DFT results

low-cristobalite SiO2(101) carrying 4.9 single silanol (≡Si–OH) sites per nm², etch step (*O)3SnF + HF(g) → (*O)2SnF2···*OH (HF adding across the Sn-O back bond; Sn in place of the reacting Si atom), 1.63 nm² cell; HSE06-D3(BJ)//r2SCAN+rVV10 (remark: not checked against measurements; a lower adsorbed state, with the proton already passed, may exist); adsorption energy before reaction (negative if bound) -0.47 eV
H-terminated Si(111) (one H per surface Si atom), etch step (*Si)3Si• + BCl3(g) → (*Si)3SiCl + BCl2(g) (the dangling bond taking Cl from BCl3), 1.15 nm² cell; RPBE//r2SCAN+rVV10 (remark: not checked against measurements; a state is metallic, and so sensitive to the k-mesh); adsorption energy before reaction (negative if bound) 0.33 eV
H-terminated Ge(110) (one H per surface Ge atom), etch step (*Ge)(*GeH)2GeF + HF(g) → (*Ge)(*GeH)GeF2 + *GeH2 (HF breaking the Ge-Ge chain bond), 1.36 nm² cell; HSE06-D3(BJ)//r2SCAN+rVV10 (remark: not checked against measurements); adsorption energy before reaction (negative if bound) -0.41 eV; reaction energy (from the separated reactants to the product) 0.56 eV
(100)-oriented Si0.5Ge0.5 with every surface dimer passivated as Si–OH and Ge–H, on alternate sides of the dimer row, etch step (*Ge)(*GeH)(*Si)Si(OH) + H2O(g) → (*Ge)(*Si)Si(OH)2 + *GeH2 (H2O breaking the Si-Ge dimer bond), at the Si that starts bonded to O at 1.66, Si at 2.36, Ge at 2.40 and Ge at 2.46 Å, whose 2.46 Å bond breaks, 1.22 nm² cell; HSE06-D3(BJ)//r2SCAN+rVV10 with a ωB97M-V cluster correction (remark: not checked against measurements; one random arrangement of the alloy); adsorption energy before reaction (negative if bound) -0.62 eV; reaction energy (from the separated reactants to the product) -1.08 eV
hydroxylated HfO2 (monoclinic) (-111), 2.3 terminal + 2.3 bridging OH/nm^2, reaction O-H* + SiMe3(OEt) → O-SiMe3* + EtOH (first ligand exchange), 1.31 nm² cell; HSE06-D3(BJ)//r2SCAN+rVV10 (remark: not checked against measurements); adsorption energy before reaction (negative if bound) -1.33 eV; reaction energy (from the separated reactants to the separated products, at the best site found) -0.69 eV
β-Si3N4(0001) terminated with 6.0 NH2/nm² and 6.0 NH/nm², etch step (*N)SiF3 + NH3(g) → *NH + SiF3(NH2)(g) (NH3 breaking the last Si-N back bond; once the site has reacted with 2 HF), 1.50 nm² cell; rev-vdW-DF2//r2SCAN+rVV10 (remark: not checked against measurements); adsorption energy before reaction (negative if bound) -0.56 eV; reaction energy (from the separated reactants to the separated products) 0.10 eV; reaction energy (from the separated reactants to the separated products, at the best site found) -0.02 eV
fluorinated wurtzite ZnO(10-10) with 11.9 F/nm², ligand transfer F* + SiBr4 → Br* + SiFBr3, which hands Br to a top Zn atom (originally bonded to 4 F and 1 O), 1.34 nm² cell; rev-vdW-DF2//r2SCAN+rVV10 (remark: not checked against measurements; the surface is metastable, as it has a lower form); adsorption energy before reaction (negative if bound) -0.42 eV; reaction energy (from the separated reactants to the separated products) -1.17 eV; reaction energy (from the separated reactants to the adsorbed products, before desorption) -1.53 eV; desorption energy of the gaseous product 0.36 eV